Simulation summary

HgPuO8Te2 in C2/m; r2SCAN+rVV10; E_hull: 66 meV/atom; cohesive energy of the solid: 4.26 eV/atom; theoretical density: 7.33 g cm⁻³; spin-orbit-corrected formation energy per atom: -1.587 eV/atom
intermetallic SrAu3Al3 in Pmmn; DFT-r2SCAN; first-neighbor distance r(Au–Al): 2.56 Å; first-neighbor distance r(Sr–Au): 3.24 Å
lithium thallium plutonium chloride LiTlPuCl6 in P-31c; r2SCAN+rVV10 shifted to the HSE06 gap; RI at 589 nm (polarization ⊥ c): 2.07; nc(589 nm): 2.12
intermetallic CaCu5Ga2 in Immm; DFT-r2SCAN; ωp: 5.93 eV; root mean square (RMS) electron velocity on the Fermi surface: 7.21 ×10⁵ m/s; interconnect figure of merit ρλ: 10.8 ×10⁻¹⁶ Ω m²; minimum plasma frequency: 5.21 eV; maximum plasma frequency: 6.60 eV; ρλ product along the best axis: 9.26 ×10⁻¹⁶ Ω m²